crystal & symmetry & theory & E$_{f}$ [eV atom⁻¹] \\
\hline
Dy$_{2}$CoTcO$_{6}$ & P2$_{1}$/m, no. 11 & DFT-r2SCAN & -2.72 \\
K4LiInSn3 & Cc & DFT-PBE & -0.28 \\